{"formula": "PbAl2GeI2", "case": "Si_Ge in a sheet, sublattice concentration 1/4", "xc": "DFT-LDA", "remark": "doubtful: it includes the strain energy of another functional's geometry", "substitutional energy [eV]": 0.26}
{"formula": "Ga3As2Sb", "sg": "P3m1", "case": "Ge_Sb, sublattice concentration 1/4", "xc": "PET-OMat-S (machine-learned potential)", "substitutional energy [eV]": 0.28}
{"formula": "Ti2ZrHfN4", "sg": "P-1", "case": "Bi_Ti, sublattice concentration 1/8", "xc": "DFT-LDA", "remark": "doubtful: it includes the strain energy of another functional's geometry", "substitutional energy [eV]": 8.85}
{"formula": "ferroelectric sodium nitrite", "case": "Zr_Na, sublattice concentration 1/8", "xc": "DFT (PBEsol)", "substitutional energy [eV]": -1.30}
{"formula": "Mo7WN8", "sg": "Pmm2", "case": "Ta_Mo (site 3 of 5), sublattice concentration 1/14", "xc": "DFT (PBEsol)", "substitutional energy [eV]": -1.19}
{"formula": "In2TeSe", "sg": "P1", "case": "As_Se (site 3 of 4), sublattice concentration 1/8", "xc": "PBE+D3(BJ)", "remark": "doubtful", "substitutional energy [eV]": 1.39}
{"formula": "Cu3SbSe4", "sg": "I-42m", "case": "S substituting for Se, 1 in 16", "xc": "DFT (PBE)", "substitutional energy [eV]": -0.09}
{"formula": "sodium tetraselenophosphate", "sg": "P-42_1c", "case": "Sb_P, sublattice concentration 1/4", "xc": "PBEsol+D3", "remark": "doubtful: it includes the strain energy of another functional's geometry", "substitutional energy [eV]": 0.41}